When the etch step (*Si)SiF3 + HF(g) + H2O(g) → *SiH + H2O(g) + SiF4(g) (HF breaking the last Si-Si back bond, with H2O as the proton's relay; once the site has reacted with 2 HF) on Si0.5Ge0.5(100)-(2×1), with one H on each dimer atom (at the Si that starts bonded to F at 1.58, F at 1.59, F at 1.59 and Si at 2.33 Å, whose 2.33 Å bond breaks, 1.22 nm² cell) is calculated with r2SCAN+rVV10 (remark: one random arrangement of the alloy; the saddle covers only a later part of the step), the outward dipole moment of the cell at the TS relative to the unreacted surface is 0.15 e Å, the charge q on the reacting F at the TS geometry by Hirshfeld partitioning is -0.20 e and the charge q on the reacting O at the TS geometry by Hirshfeld partitioning is -0.10 e.
We ran RPBE//rev-vdW-DF2 on MoCp2 adsorbed on Mo(321) (remark: the same calculation in rev-vdW-DF2 missed its lab check) and found that its formation energy relative to Mo(s), CH4(g) and H2(g) is 11.13 eV.
When the reaction aniline → NHPh* + H* (by N-H scission) on HfO2 (amorphous, 6.7 surface F per nm²) (1.19 nm² cell, gas at 10 Pa) is calculated with transition-state theory on optB88-vdW//r2SCAN+rVV10 (remark: r2SCAN+rVV10 missed its lab check on sticking probabilities; one patch of a glass that a learned potential made; the slab has a lower form; with estimated vibrations), the common logarithm of the rate coefficient for the reverse process (per second) at 250 °C is 12.0.
When the reaction Rh(acac)(cod)* → Rh(acac)* + cod* on Rh(111) precovered with 10.2 Si per nm² (1.57 nm² cell, acac: acetylacetonate, cod: 1,5-cyclooctadiene) is calculated with harmonic transition-state theory on RPBE//rev-vdW-DF2 (remark: a bond is so stretched that an adsorbate may be little more than its pieces; an adsorbed state may be short-lived; the barrier may be far too high, as the path may not begin at the reactant's lowest pose; the surface itself rearranges; only an estimate, as no saddle converged; may be too fast, as any rise to the separated fragments isn't counted), the log10(k_1/s⁻¹), forward step, T = 200 °C is -5.0, the log10(k_1/s⁻¹), forward step, T = 300 °C is -1.7 and the log10(k_1/s⁻¹), forward step, T = 400 °C is 0.6.